Simulation summary

crystal	case	theory	remark	ionization energy (IE) from the bulk VBM to the mean vacuum level of the two faces [eV]
a free-standing (-111) film of 5 cation layers cut from monoclinic (P21/c) Hf0.5Zr0.5O2	Hf and Zr in alternate planes, with 4 × (O replaced by NH) on each face per 44 Å² cell	r2SCAN+rVV10	the same calculation in HSE06 missed its lab check; sensitive to the arrangement of H; the k-mesh can miss a band edge	4.97
freestanding HfO$_{2}$ membrane with (210) faces and 8 cation layers, derived from the antipolar orthorhombic Pbca polymorph	H$_{2}$O adsorbed on both surfaces at 3 per 73 Å² each, indexed to lattice parameters 10.0, 5.2 and 5.0 Å	one-shot HSE06 on r2SCAN+rVV10 orbitals and geometries	this method missed its lab check; sensitive to the arrangement of H; the k-mesh can miss a band edge	7.51